DFT results

Compound & Space group & Functional & Hole mass (harmonic mean over directions) [m_e] \\
\hline
Mg1 O3 Sn2 & Pmmn, orthorhombic & r²SCAN+D3(BJ) & 0.634 \\